At the r2SCAN+rVV10 level, In<sub>2</sub>SnSe<sub>5</sub> (indium tin selenide) (space group P1, triclinic) shows a mean Bader basin volume (In) of 21.5 Å³, a mean Bader basin volume (Sn) of 22.3 Å³ and a mean Bader basin volume (Se) of 37.1 Å³.

At the r²SCAN level, Ca<sub>2</sub>Ir<sub>4</sub>AlSi<sub>3</sub> (calcium iridium aluminum silicide) (space group P-4m2, tetragonal) shows a mean Bader basin volume (Ca) of 12.4 Å³, a mean Bader basin volume (Ir) of 25.9 Å³, a mean Bader basin volume (Al) of 5.9 Å³ and a mean Bader basin volume (Si) of 11.6 Å³.

According to r²SCAN, intermetallic Ca<sub>2</sub>Pt<sub>2</sub>Ag (space group Immm, orthorhombic) has a mean Bader basin volume (Ca) of 13.7 Å³, a mean Bader basin volume (Pt) of 28.5 Å³ and a mean Bader basin volume (Ag) of 23.5 Å³.

At the r²SCAN level, intermetallic Ni<sub>4</sub>Rh<sub>4</sub>Cu (space group I4/mmm, tetragonal) shows a mean Bader basin volume (Ni) of 10.7 Å³, a mean Bader basin volume (Rh) of 14.4 Å³ and a mean Bader basin volume (Cu) of 10.6 Å³.

According to r2SCAN+rVV10, TlRaVS<sub>4</sub> (thallium radium vanadium sulfide) (space group P2<sub>1</sub>/m, monoclinic) has a mean Bader basin volume (Tl) of 31.6 Å³, a mean Bader basin volume (Ra) of 29.9 Å³, a mean Bader basin volume (V) of 9.5 Å³ and a mean Bader basin volume (S) of 31.7 Å³.

At the r²SCAN level, intermetallic V<sub>2</sub>MoRu<sub>3</sub> (space group P4/mmm, tetragonal) shows a mean Bader basin volume (V) of 8.8 Å³, a mean Bader basin volume (Mo) of 14.8 Å³ and a mean Bader basin volume (Ru) of 16.8 Å³.

At the r²SCAN level, Sc6Ti7Ni16 (space group Fm-3m) shows a mean Bader basin volume (Sc) of 12.0 Å³, a mean Bader basin volume (Ti) of 10.3 Å³ and a mean Bader basin volume (Ni) of 16.4 Å³.

According to r²SCAN, intermetallic Zr<sub>7</sub>Rh<sub>2</sub>Pt<sub>2</sub> (space group Imm2, orthorhombic) has a mean Bader basin volume (Zr) of 16.5 Å³, a mean Bader basin volume (Rh) of 27.1 Å³ and a mean Bader basin volume (Pt) of 28.4 Å³.

According to r²SCAN, Ca2Au2Zn (space group Immm) has a mean Bader basin volume (Ca) of 14.5 Å³, a mean Bader basin volume (Au) of 32.1 Å³ and a mean Bader basin volume (Zn) of 21.2 Å³.

At the r²SCAN level, intermetallic Ca<sub>2</sub>RhZn<sub>6</sub> (space group P-3m1, trigonal) shows a mean Bader basin volume (Ca) of 13.6 Å³, a mean Bader basin volume (Rh) of 24.3 Å³ and a mean Bader basin volume (Zn) of 18.2 Å³.

At the r2SCAN+U level, BaMo<sub>2</sub>F<sub>8</sub> (barium molybdenum fluoride) (space group Immm, orthorhombic) shows a mean Bader basin volume (Ba) of 23.0 Å³, a mean Bader basin volume (Mo) of 13.0 Å³ and a mean Bader basin volume (F) of 14.0 Å³.

According to r²SCAN, Nd5Ru19P12 (space group P-62m) has a mean Bader basin volume (Nd) of 17.2 Å³, a mean Bader basin volume (Ru) of 15.5 Å³ and a mean Bader basin volume (P) of 13.8 Å³.

According to r²SCAN, Zr<sub>10</sub>RhSnSb<sub>4</sub> (zirconium rhodium tin antimonide) (space group I422, tetragonal) has a mean Bader basin volume (Zr) of 17.6 Å³, a mean Bader basin volume (Rh) of 24.9 Å³, a mean Bader basin volume (Sn) of 25.6 Å³ and a mean Bader basin volume (Sb) of 30.6 Å³.

At the r²SCAN level, Rb<sub>2</sub>TlScF<sub>6</sub> (rubidium thallium scandium fluoride) (space group R-3, rhombohedral) shows a mean Bader basin volume (Rb) of 27.0 Å³, a mean Bader basin volume (Tl) of 28.9 Å³, a mean Bader basin volume (Sc) of 8.1 Å³ and a mean Bader basin volume (F) of 17.0 Å³.

At the r²SCAN level, Rb<sub>3</sub>CmV<sub>2</sub>O<sub>8</sub> (space group P-3m1, trigonal) shows a mean Bader basin volume (Rb) of 25.8 Å³, a mean Bader basin volume (Cm) of 17.3 Å³, a mean Bader basin volume (V) of 7.5 Å³ and a mean Bader basin volume (O) of 17.8 Å³.

According to r²SCAN, intermetallic YIrIn<sub>5</sub> (space group P4/mmm, tetragonal) has a mean Bader basin volume (Y) of 16.9 Å³, a mean Bader basin volume (Ir) of 24.7 Å³ and a mean Bader basin volume (In) of 23.8 Å³.

According to r2SCAN+rVV10, Nb<sub>2</sub>NiSe<sub>4</sub>S<sub>2</sub> (space group C2/m, monoclinic) has a mean Bader basin volume (Ni) of 12.6 Å³, a mean Bader basin volume (Nb) of 12.6 Å³, a mean Bader basin volume (Se) of 25.6 Å³ and a mean Bader basin volume (S) of 22.8 Å³.

According to r2SCAN+rVV10, intermetallic Rb<sub>2</sub>CaPbBi<sub>2</sub> (space group Ibam, orthorhombic) has a mean Bader basin volume (Rb) of 34.5 Å³, a mean Bader basin volume (Ca) of 17.3 Å³, a mean Bader basin volume (Pb) of 35.8 Å³ and a mean Bader basin volume (Bi) of 63.9 Å³.

According to r²SCAN, RaCr<sub>5</sub>Se<sub>8</sub> (radium chromium selenide) (space group C2/m, monoclinic) has a mean Bader basin volume (Ra) of 31.0 Å³, a mean Bader basin volume (Cr) of 10.9 Å³ and a mean Bader basin volume (Se) of 27.7 Å³.

According to r2SCAN+rVV10, C<sub>13</sub>H<sub>17</sub>ClN<sub>2</sub>O (space group P-1, triclinic) has a mean Bader basin volume (C) of 9.1 Å³, a mean Bader basin volume (H) of 6.2 Å³, a mean Bader basin volume (O) of 13.5 Å³, a mean Bader basin volume (N) of 13.5 Å³ and a mean Bader basin volume (Cl) of 33.9 Å³.

According to r2SCAN+rVV10, Na<sub>2</sub>NpGeTe<sub>4</sub> (space group P2/m, monoclinic) has a mean Bader basin volume (Na) of 10.2 Å³, a mean Bader basin volume (Np) of 22.3 Å³, a mean Bader basin volume (Ge) of 20.3 Å³ and a mean Bader basin volume (Te) of 45.3 Å³.

According to r2SCAN+rVV10, Ba<sub>2</sub>LaAl<sub>2</sub>Sb<sub>4</sub> (barium lanthanum aluminum antimonide) (space group C2/m, monoclinic) has a mean Bader basin volume (Ba) of 30.4 Å³, a mean Bader basin volume (La) of 24.1 Å³, a mean Bader basin volume (Al) of 12.8 Å³ and a mean Bader basin volume (Sb) of 46.5 Å³.

According to r²SCAN, Li2Mg2Rh2InGa (space group P-4m2) has a mean Bader basin volume (Li) of 3.4 Å³, a mean Bader basin volume (Mg) of 6.3 Å³, a mean Bader basin volume (Rh) of 29.5 Å³, a mean Bader basin volume (In) of 24.8 Å³ and a mean Bader basin volume (Ga) of 19.9 Å³.

According to r²SCAN, ZnSnSi<sub>2</sub>O<sub>6</sub> (space group C2/c, monoclinic) has a mean Bader basin volume (Zn) of 11.2 Å³, a mean Bader basin volume (Sn) of 21.6 Å³, a mean Bader basin volume (Si) of 2.8 Å³ and a mean Bader basin volume (O) of 15.8 Å³.